PBE+D4 run on MgInAlO4 [R3m] finished: hole effective mass (harmonic mean over directions) = 2.634 m_e